| formula | symmetry | theory | bulk modulus [GPa] |
|---|---|---|---|
| hexagonal SrAu₂Zn₃ | P6/mmm, hexagonal | DFT (r2SCAN) | 81 |